First-principles data

scandium selenide Sc2Se [P63/mmc]; WC; density of states N(E) averaged over approximately E_F ± 0.2 eV: 1.787 states/eV per atom
intermetallic Ti2PtPd [Cmmm]; vdW-DF-cx; density of states N(E) averaged over approximately E_F ± 0.2 eV: 1.122 states/eV per atom; avg. Fermi velocity v_F: 3.721 10⁵ m/s
titanium fluoride TiF [R-3m], at 3 GPa; r2SCAN+D3(BJ); density of states N(E) averaged over approximately E_F ± 0.2 eV: 0.313 states/eV per atom; avg. Fermi velocity v_F: 1.647 10⁵ m/s
intermetallic W2IrRu [Cmmm]; optB88-vdW; density of states N(E) averaged over approximately E_F ± 0.2 eV: 0.784 states/eV per atom
Ti4SiGe3 [Cm], on the lattice of Sn4SiGe3; GGA-PBEsol; density of states N(E) averaged over approximately E_F ± 0.2 eV: 1.032 states/eV per atom; degree of spin polarisation around E_F: -0.35 %; largest local magnetic moment (spin contribution): 0.475 μB
Ni5SiAs [P4/mmm]; BEEF-vdW; density of states N(E) averaged over approximately E_F ± 0.2 eV: 0.604 states/eV per atom
zirconium zinc germanide ZrZn2Ge [I4/mmm]; GGA-PBEsol; density of states N(E) averaged over approximately E_F ± 0.2 eV: 0.514 states/eV per atom; avg. Fermi velocity v_F: 4.726 10⁵ m/s; orientationally averaged unscreened plasma frequency: 4.815 eV; Drude ħω_p (ab-plane component): 4.802 eV; ħω_p,c: 4.839 eV; (ρλ)_avg over directions: 13.08 10⁻¹⁶ Ω m²
intermetallic V5Zn [Cmmm], on the lattice of V5Au; GGA-PBEsol; density of states N(E) averaged over approximately E_F ± 0.2 eV: 1.107 states/eV per atom